Computed values

[r2SCAN+rVV10] adsorbate-free Ru(0001), band of the antisymmetric deformation of CH3 bonded to three Ru (2 modes per cell) at the reacting site after the step InMe3 → InMe2* + Me*, 1.0 nm² supercell (remark: such values missed their lab check in r2SCAN+rVV10; the product may have lower forms): harmonic wavenumber of the lowest mode in the band = 1309 cm⁻¹, harmonic wavenumber of the highest mode in the band = 1318 cm⁻¹